When the 8-formula-unit perovskite CaTiO3 cell containing 1 Mg and 2 Nb in place of Ti atoms (most favorable arrangement found, P1 symmetry, no external stress) is calculated with r2SCAN+rVV10 (remark: not checked against measurements), the mean bond length of Nb is 1.976 Å, the shortest bond of Nb is 1.926 Å, the effective coordination number of Nb is 5.9, the largest displacement of Nb from its ideal site is 0.02 Å and the largest displacement of O from its ideal site is 0.53 Å.